Computed values

DFT-r2SCAN run on Fe5Co3 (Im-3m, no. 229) finished: mean Bader charge (Fe) = 0.16 e, mean Bader charge (Co) = -0.26 e
DFT-r2SCAN run on CeAc2N3 (Cmc2_1, no. 36) finished: volume = 23.3 Å³ per atom
DFT-HSE06 run on AgMgUS4 (Imma, no. 74) finished: calculated band gap = 1.87 eV
r2SCAN+rVV10 run on Y2SnAs (Cmcm, no. 63) finished: mean Bader basin volume (Y) = 16.8 Å³, mean Bader basin volume (Sn) = 34.7 Å³, mean Bader basin volume (As) = 35.7 Å³